zinc-blende aluminum monophosphide in #216
functional: PBE+D3(BJ)
E_form: -0.6 eV atom⁻¹
lab value: formation enthalpy -166.5 kJ/mol, or -0.8628 eV/atom (single crystal, 298 K)

HfSn3Se8 in P2/m
functional: PBE+D3(BJ)
E_form: -0.6 eV atom⁻¹

Al₂Ga₂As₃Sb in #160
functional: LDA
remark: doubtful: it includes the strain energy of another functional's geometry
E_form: -0.3 eV atom⁻¹

cadmium mercury selenide CdHgSe₂ in #156
functional: LDA
remark: doubtful: it includes the strain energy of another functional's geometry
E_form: -0.4 eV atom⁻¹

Nb₄CN in #11
functional: PET-OMat-S (machine-learned potential)
E_form: -0.7 eV atom⁻¹

Ag2SbPS6 in Cm
functional: PBE+D3(BJ)
E_form: -0.1 eV atom⁻¹

InMn2AlGe2 in P4mm
functional: PET-OMat-S (machine-learned potential)
E_form: -0.1 eV atom⁻¹

TiZrAs₂Br₂ in #10
functional: optB86b-vdW
remark: doubtful: it includes the strain energy of another functional's geometry
E_form: -0.9 eV atom⁻¹

Sn₄Pb₆SeS₃Te₆ in #5
functional: MACE-MPA-0 (machine-learned potential)
E_form: -0.4 eV atom⁻¹

Si₆C₃Sn₂Ge in #8
functional: MACE-MPA-0 (machine-learned potential)
E_form: 0.3 eV atom⁻¹

hafnium tin oxide HfSn₃O₈ in #5
functional: r²SCAN+rVV10
remark: doubtful: it includes the strain energy of another functional's geometry
E_form: -2.0 eV atom⁻¹

1T-PtSe2 in P-3m1
functional: PBE+D3(BJ)
E_form: -0.4 eV atom⁻¹

Si₂CGe in #160
functional: SevenNet-l3i5 (machine-learned potential)
remark: doubtful: it relaxed to a cell whose proportions differ from the given one's by over 8%
E_form: 0.2 eV atom⁻¹

In₅P₃As₂ in #119
functional: PET-OMat-S (machine-learned potential)
E_form: -0.2 eV atom⁻¹

Cu-Rh compound CuRh₃ in #221
functional: GGA-PBEsol
E_form: 0.1 eV atom⁻¹

CrSiS₃, ultrathin sheet
functional: rSCAN
remark: not the ground state; doubtful: it includes the strain energy of another functional's geometry
E_form: -0.8 eV atom⁻¹

zirconium molybdenum tungsten telluride ZrMoW₂Te₈ in #6
functional: GGA-PBEsol
remark: doubtful: it includes the strain energy of another functional's geometry
E_form: -0.2 eV atom⁻¹

W3ReS6Se2 in Cm
functional: MACE-MPA-0 (machine-learned potential)
remark: doubtful: it includes the strain energy of another functional's geometry
E_form: -0.6 eV atom⁻¹

Sb2Se3 in Pnma, sheet, 1 layer
functional: PBE+D3
remark: doubtful: it includes the strain energy of another functional's geometry
E_form: -0.1 eV atom⁻¹

SbGaSe₂Te in #160
functional: PBE+D3(BJ)
E_form: -0.3 eV atom⁻¹

Sr₂Cl₃I in #187
functional: PET-OMAD-S (machine-learned potential)
E_form: -2.2 eV atom⁻¹

WSeTe in #6
functional: PBE+D3(BJ)
E_form: -0.3 eV atom⁻¹

K3BiO3 in P213
functional: PBE+D3(BJ)
remark: doubtful: it includes the strain energy of another functional's geometry
E_form: -1.4 eV atom⁻¹

TaNbW12 in Cmmm
functional: r²SCAN
remark: doubtful: it includes the strain energy of another functional's geometry
E_form: 0.0 eV atom⁻¹

LaY3Se4 in Pm-3m
functional: PET-OMat-S (machine-learned potential)
E_form: -1.8 eV atom⁻¹

Sn₂Si₂SSe₇ in #1
functional: GGA-PBE
E_form: -0.4 eV atom⁻¹

barium magnesium nitride BaMg₂N₂ in #10
functional: GGA-PBE
remark: doubtful
E_form: -0.3 eV atom⁻¹

zinc-blende SiGe
functional: optB88-vdW
remark: doubtful: it includes the strain energy of another functional's geometry
E_form: 0.0 eV atom⁻¹

scandium aluminum nitride ScAl₅N₆ in #12
functional: LAK
remark: doubtful: it includes the strain energy of another functional's geometry
E_form: -1.4 eV atom⁻¹

CdSeO3 in Pnma
functional: GGA-PBEsol
E_form: -1.0 eV atom⁻¹
lab value: CdSeO3 (phase not stated): formation enthalpy -576.8 kJ/mol (powder, 298.15 K, solution calorimetry)

hafnium cobalt nickel silicide HfCoNiSi₂ in #119
functional: GGA-PBEsol
remark: doubtful: it includes the strain energy of another functional's geometry
E_form: -0.8 eV atom⁻¹

Hg₂Cd₃S₃Se₂ in #160
functional: GGA-PBE
E_form: -0.5 eV atom⁻¹